DFT results

When tetragonal RuOCl4 [I4, No. 79] is calculated with optB86b-vdW, the ρ is 3.04 g cm⁻³ and the E_hull (compound itself excluded from the hull) is 81 meV per atom.
When BiGaO4 [Cmmm] is calculated with r2SCAN, the ρ is 8.07 g cm⁻³, the E_hull (compound itself excluded from the hull) is 80 meV per atom, the cohesive energy Ec is 4.10 eV atom⁻¹ and the electronic DOS g(EF) is 0.01 per eV per atom.